Simulation summary

Task: estimate the vdW-DF-cx result for Mg2BiSbN4 (Pmn21).
Answer: calculated lowest direct bandgap 1.519 eV

Q: What does WC give for Ge₆TeSe₃S₂ (P1) (-1% biaxial strain parallel to (001)) (remark: doubtful: the gap is so narrow that the bands may be crossed or inverted)?
A: The calculated lowest direct bandgap is 0.153 eV.

Task: estimate the hybrid DFT (HSE06) result for Mg₂SnSe₄ (Fd-3m) (+0.8% biaxial strain parallel to (001)).
Answer: calculated lowest direct bandgap 0.478 eV, energy relative to the unstrained structure 0.680 meV atom⁻¹ and mean in-plane stress σ∥ (positive = tensile) 0.577 GPa

Task: estimate the hybrid DFT (HSE06) result for RuAl2 (Fddd) (+1.2% uniaxial strain along [010]).
Answer: calculated lowest direct bandgap 1.727 eV, energy relative to the unstrained structure 1.888 meV atom⁻¹ and axial stress under uniaxial loading (tensile positive) 3.666 GPa